First-principles data

HSE12s run on tetragonal In2Cu3Ti (space group P4/mmm) finished: DOS near E_F (about ±0.2 eV) = 0.258 states/eV per atom, spin polarization near the Fermi level = 6.33 %, largest local magnetic moment (spin contribution) = 0.824 μ_B
r2SCAN run on tetragonal AsTe (space group I4/mmm) finished: E_form = 0.12 eV/atom